PBEsol run on a single Ir adatom at an A step (with a square microfacet), with Ta in every second site of its edge, of Ir(111) (remark: the added element's arrangement is assumed) finished: relative energy of the lower-edge step site (terrace = 0) = -1.920 eV
scalar-relativistic LDA run on two-atom system of uncharged Na and Pd in free space, lowest state found, referenced to the free atoms (remark: not checked against measurements) finished: interatomic potential at 0.5 Å = 982.1 eV, interatomic potential at 0.6 Å = 550.1 eV, interatomic potential at 0.7 Å = 327.0 eV, interatomic potential at 0.8 Å = 202.8 eV, interatomic potential at 0.9 Å = 128.5 eV, interatomic potential at 1 Å = 81.64 eV
CCSD(T)//ωB97X-D3(BJ) run on gas-phase dissociation TiCpBr → TiBr + Cp (remark: not checked against measurements) finished: bond dissociation energy D_0 = 4.92 eV
r²SCAN+rVV10 run on single niobium adatom on suspended monolayer HfS2 (1T polytype) without defects, adsorption minimum, periodically repeated 48-atom sheet finished: highest occupied level relative to vacuum on the atom side = -5.28 eV, LUMO energy referenced to vacuum at the atom-bearing face = -4.90 eV
LDA run on wurtzite AlN with Gd on 16.7% of the cation sites, (0001) film at 0% biaxial strain, one quasi-random Al40Gd8N48 cell (remark: not checked against measurements) finished: static dielectric constant perpendicular to c at fixed strain = 9.76, static dielectric constant along c at fixed strain = 11.88
optB88-vdW//rev-vdW-DF2 run on atomic P adsorbed on Si-terminated hexagonal MoSi2(10-11) (remark: the same calculation in rev-vdW-DF2 missed its lab check) finished: formation energy with PH3(g) and H2(g) as reference states = -1.18 eV
rev-vdW-DF2 run on reaction Ru(C2H5)Cp(CO)2* → Ru(C2H4)Cp(CO)2* + H* on Ru(0001) precovered with 7.5 H per nm², A = 1.59 nm² finished: dTS(C-H), breaking bond = 1.59 Å, magnitude of the imaginary vibrational wavenumber at the saddle point, slab kept rigid = 819 1/cm, net adsorbate charge at the transition state from Bader analysis = -0.87 e, ZPE correction to the forward barrier = -0.19 eV
r²SCAN run on Ga-Zn-O in the amorphous phase (Ga:Zn at. ratio 1:5), O atom (bonded to 4 Zn; 2.81 Å from the defect) at an O vacancy holding two H (charge +2; as one H on metal and a hydroxyl; the missing O was bonded to 4 Zn; nearest metals Zn at 2.1 Å, Zn at 2.2 Å, Zn at 2.3 Å, Zn at 2.8 Å and Zn at 3.7 Å) (remark: not checked against measurements; a learned potential made the glass; without the cell's charged background, about 0.2 eV higher per unit of positive charge; with the core hole its sign may differ) finished: initial-state O 1s core-level binding energy shift relative to the O average in the defect-free film = 0.79 eV, initial-state O 1s core-level binding energy shift relative to the same atom in the defect-free structure = 0.62 eV